DFT results

Compound, Case, Functional, Result
zincblende boron nitride, "phosphorus-on-boron substitution, neutral", r2SCAN, on-site spring constant k_min of phosphorus in the most compliant direction 35.7 eV/Å²; on-site IFC of P (intermediate axis) 53.7 eV/Å²; on-site IFC of P (stiffest axis) 57.3 eV/Å²
β-silicon carbide, "phosphorus-on-carbon substitution, charge +1", PBEsol, isotropic on-site force constant of P 24.6 eV/Å²